| formula | system | theory | remark | initial-state In 1s core-level binding energy shift relative to the In average in the defect-free film [eV] | ΔEB(In 1s, initial state) with respect to the same site in the defect-free cell [eV] |
|---|---|---|---|---|---|
| amorphous InGaZnO4 (cooled at 3 K/ps) | In atom (bonded to 5 O; 2.78 Å from the defect) at interstitial H (charge +1; as a hydroxyl; nearest metals Zn at 2.4 Å, Zn at 2.5 Å, In at 2.6 Å, In at 2.8 Å and Ga at 3.3 Å) | DFT (r2SCAN) | not checked against measurements; a learned potential made the glass; without the cell's charged background, about 0.2 eV higher per unit of positive charge; with the core hole its sign may differ | 0.58 | 0.34 |